M-type GdTaO4 [C2/c], (010) surface, 5.5 Å film; CHGNet 0.3.0 (machine-learned potential); surface energy γ: 0.94 J/m²
RhPd4 [R-3m, No. 166], (10-11) surface, 9.4 Å thick; r2SCAN+rVV10; surface energy γ: 2.24 J/m²
Ti4RuFe3 [P4/mmm, No. 123], (110) surface, 8.4 Å thick; PBEsol; surface energy γ: 2.82 J/m²
CuSn4 [P4/nbm, No. 125], (100) surface, 12.6 Å thick; LDA (remark: doubtful: this method may have relaxed the cell to another structure than the given one); surface energy γ: 0.72 J/m²
Ti2NbGe6 [C222, No. 21], (001) surface, 13.5 Å thick; PBEsol; surface energy γ: 1.81 J/m²
SrRuPb2O6 [P2_1/c, No. 14], (001) surface, 16.6 Å thick; PBEsol; surface energy γ: 0.63 J/m²
Hf5TaC6 [C2/m, No. 12], (010) surface, 9.7 Å thick; PBEsol; surface energy γ: 3.80 J/m²
NbFeGe [Pnma, No. 62], (010) surface, 3.8 Å thick; r2SCAN+rVV10 (remark: doubtful: it includes the strain energy of another functional's geometry); surface energy γ: 2.41 J/m²
AlB3N4 [R3m, No. 160], (11-20) surface, 6.7 Å thick; BEEF-vdW (remark: doubtful: it includes the strain energy of another functional's geometry); surface energy γ: 1.37 J/m²
Ag2TeI4 [I4/m, No. 87], (100) surface, 4.0 Å thick; r2SCAN; surface energy γ: 0.23 J/m²
Zr3Ti2Zn [P4/mmm, No. 123], (110) surface, 4.3 Å thick; r2SCAN; surface energy γ: 1.50 J/m²
CsHg2GaTe4 [I222], (001) surface, 4.7 Å film; r2SCAN+D4+SOC (remark: doubtful: it includes the strain energy of another functional's geometry); surface energy γ: 0.18 J/m²